Computed values

When a Zr atom (in C7H11NZr; bonded to N and 5 C, and to 3 O of the surface) of the adsorbed product of the step O-H* + O-Zr(C5H5)(NMe2)2* → (O)2Zr(C5H5)(NMe2)* + HNMe2 (earlier: ZrCp(NMe2)3 binds at O-H and loses NMe2 as HNMe2) on hydroxylated monoclinic ZrO2(-111), with 4.5 bridging OH per nm² (coverage 0.75 per nm²) is calculated with r2SCAN ΔSCF on r2SCAN+rVV10 geometries (remark: its lab check passed, but had no case like this; its calibration, in a metal, may not carry over; the product may have lower forms; less sure for a transition metal in a compound), the core-level Zr 3d5/2 binding energy (from the vacuum level of the adsorbate-free surface, calibrated to one measured line) is 185.58 eV.